Simulation summary

gas-phase ligand exchange between TaH2Br3 and AlH3 to form TaH3Br2 and AlH2Br by ωB97X-D3(BJ) => reaction entropy at 298 K and 1 bar 27.2 J/(mol K), zero-point contribution to the reaction enthalpy 1.6 kJ/mol
the gas-phase protolysis Al(CH3CH(CH3)O)(CH3)2 + CH3C(O)OH → Al(CH3CH(CH3)O)(CH3C(O)O)(CH3) + CH4 by ωB97X-D3(BJ) => reaction entropy at 298 K and 1 bar -59.9 J/(mol K), zero-point contribution to the reaction enthalpy 1.0 kJ/mol
gas-phase protolysis Ir(Me-amd)(CO)2 + HCOOH → Ir(HCOO)(CO)2 + HMe-amd, HMe-amd: N,N'-dimethylacetamidine, Me-amd: N,N'-dimethylacetamidinate by ωB97X-D3(BJ) => reaction entropy at 298 K and 1 bar -0.3 J/(mol K), zero-point contribution to the reaction enthalpy 3.3 kJ/mol
gas-phase ligand exchange between B(CH2CH3)2(CH3) and Zn(C2H5)2 to form B(CH2CH3)3 and Zn(C2H5)(CH3) by ωB97X-D3(BJ) => reaction entropy at 298 K and 1 bar -11.7 J/(mol K), zero-point contribution to the reaction enthalpy -0.7 kJ/mol